Co2CuSn4 [C2/m, no. 12] by DFT-PBEsol → ΔH_f 0.1 eV atom⁻¹
Ta2Pt3 [Immm, no. 71] by DFT (r2SCAN) → ΔH_f -0.7 eV atom⁻¹
ordered BaSi0.25Ge0.75 [Cm, no. 8] by SevenNet-l3i5 (machine-learned potential) → ΔH_f -0.6 eV atom⁻¹
YCu2P2Te2O4 [I4/mmm, no. 139] by rev-vdW-DF2 → ΔH_f -1.2 eV atom⁻¹
EuMg2Ag4 [I4/mmm, no. 139] by SevenNet-0 (machine-learned potential) → ΔH_f -0.3 eV atom⁻¹
Ag3NbO4 [I-42m, no. 121] by hybrid DFT (HSE06) → ΔH_f -1.2 eV atom⁻¹
Hg4Ag [I4/m] by SOGGA → ΔH_f 0.0 eV atom⁻¹
HfCo4Ge6 [I-42m, no. 121] by MACE-MPA-0 (machine-learned potential) → ΔH_f -0.3 eV atom⁻¹
Ni5Cu2Al7 [Cmmm] by PET-OMat-S (machine-learned potential) → ΔH_f -0.5 eV atom⁻¹
FeGaAl [P42/mmc] by DFT-PBEsol (remark: not the ground state) → ΔH_f -0.3 eV atom⁻¹
Ca2Mg2SiGe [Pmc21] by MACE-MPA-0 (machine-learned potential) → ΔH_f -0.5 eV atom⁻¹
tetragonal magnesium orthotitanate by MACE-MPA-0 (machine-learned potential) → ΔH_f -3.0 eV atom⁻¹; vs expt.: Mg2TiO4 (Fd-3m): formation enthalpy -2163.3 kJ/mol, or -3.203 eV/atom (298 K)
Cd3BeS3Se [P4/mmm, no. 123] by DFT-PBEsol → ΔH_f -0.4 eV atom⁻¹
CoIr2Ni3Si6 [P4mm, no. 99] by MACE-MPA-0 (machine-learned potential) → ΔH_f -0.5 eV atom⁻¹
Pb2CdSeO6 [Fm-3m] by BEEF-vdW → ΔH_f -0.9 eV atom⁻¹
Ti6RuTeSe [P-62m, no. 189] by PET-OMat-S (machine-learned potential) → ΔH_f -0.5 eV atom⁻¹
NbNi2Al3 [P4/mmm, no. 123] by hybrid DFT (HSE06) → ΔH_f -0.6 eV atom⁻¹
Ba2YTaO6 [P4/mmm] by DFT-PBEsol → ΔH_f -3.1 eV atom⁻¹
Ag5Zn4 [I4/mmm, no. 139] by DFT-PBEsol → ΔH_f 0.0 eV atom⁻¹
LaAuS2 [Pc, no. 7] by hybrid DFT (HSE06) (remark: doubtful) → ΔH_f -1.5 eV atom⁻¹
Sr4BiBr5 [C2/m] by DFT (r2SCAN) → ΔH_f -2.2 eV atom⁻¹
ordered In0.6Ga0.4Sb [C2/m, no. 12] by DFT (r2SCAN) → ΔH_f 0.0 eV atom⁻¹
InCuPbS3 [Ama2] by PET-OMat-S (machine-learned potential) → ΔH_f -0.4 eV atom⁻¹
Ti2Fe2Rh2InAl [P-4m2] by PET-OMat-S (machine-learned potential) → ΔH_f -0.6 eV atom⁻¹
ordered In0.5Ga1.5Al2NSb3 [Cm, no. 8] by SevenNet-0 (machine-learned potential) → ΔH_f 0.0 eV atom⁻¹
Ag3ZrSe4 [Pc, no. 7] by vdW-DF3-opt1 (remark: doubtful: it includes the strain energy of another functional's geometry) → ΔH_f -0.4 eV atom⁻¹
BaSbSe2F [P21/c, no. 14] by rVV10 → ΔH_f -1.8 eV atom⁻¹
SrOsF6 [R-3, no. 148] by DFT-PBEsol → ΔH_f -2.5 eV atom⁻¹
TiW2Cu [P4mm, no. 99] by RPA@r2SCAN → ΔH_f 0.1 eV atom⁻¹
ordered TiAuAl0.5Ga0.5 [P-4m2, no. 115] by DFT-PBEsol → ΔH_f -0.4 eV atom⁻¹
ordered Sc2Zn0.5Cd0.5Ga [P4/mmm, no. 123] by DFT-PBEsol → ΔH_f -0.5 eV atom⁻¹
Nb4Al2BC [P312] by DFT-PBEsol → ΔH_f -0.5 eV atom⁻¹